First-principles data

- monoclinic HfO2 [P21/c], Ti on Hf's site next to interstitial O, charge +1, spin 1/2, about C1 symmetry, nucleus: O with 1 O at 1.36 Å, 1 Ti at 2.10 Å and 2 Hf at 2.35 to 2.37 Å, 1.36 Å from the atom with the most spin: r²SCAN on HSE06 geometries ¹⁷O quadrupole coupling constant -14.9 MHz, spin density integrated over the atom's Voronoi cell 0.196 electrons